Simulation summary

* Hg$_{2}$Zn$_{2}$S$_{3}$Se (P3m1, trigonal): GLLB-SC mean electron effective mass 0.09 electron masses
* SnSiO4 (I41md): DFT (PBE) mean electron effective mass 0.28 electron masses
* In3GaTeSe3 (P3m1), +2% uniaxial strain along [0001], other dimensions held: PBE+D3(BJ) mean electron effective mass 0.08 electron masses
* Cs$_{2}$SiCl$_{2}$F$_{4}$ (I4/mmm, tetragonal), -1% equibiaxial strain in (110): DFT (PBEsol) mean electron effective mass 0.50 electron masses
* MgZnGe$_{2}$O$_{6}$ (Cm, monoclinic): DFT (PBEsol) mean electron effective mass 0.29 electron masses
* Al4TeSeS2 (P3m1), external pressure of 3 GPa: LAK mean electron effective mass 0.65 electron masses
* InGa5Al2P8 (Cm): DFT (PBEsol) (remark: doubtful) mean electron effective mass 0.17 electron masses
* CaAl$_{2}$ZrO$_{6}$ (P4/mmm, tetragonal): SCAN mean electron effective mass 0.63 electron masses
* Ag$_{2}$CO$_{3}$ (C2/m, monoclinic): mBJ mean electron effective mass 0.63 electron masses
* GeSiN$_{2}$O (P2$_{1}$, monoclinic), -3% equibiaxial strain in (100): GLLB-SC mean electron effective mass 0.45 electron masses
* In$_{2}$GaAlO$_{6}$ (Cm, monoclinic): DFT (LDA) mean electron effective mass 0.19 electron masses
* Mn$_{2}$ZrGeO$_{6}$ (R3, rhombohedral): DFT (PBEsol) mean electron effective mass 1.30 electron masses
* Rb$_{2}$SBr$_{3}$I$_{3}$ (R3m, rhombohedral), +1.5% shear, axes [0001] and [1$\bar{1}$00]: DFT (PBEsol) (remark: doubtful) mean electron effective mass 0.25 electron masses
* GeSi$_{2}$O$_{6}$ (C222, orthorhombic): DFT (PBEsol) mean electron effective mass 0.54 electron masses
* Zr$_{3}$SiO$_{8}$ (P$\bar{4}$3m, cubic): GLLB-SC mean electron effective mass 3.45 electron masses
* ordered Sc$_{0.6}$Al$_{0.4}$N (C2/m, monoclinic): DFT (PBEsol) (remark: doubtful) mean electron effective mass 0.32 electron masses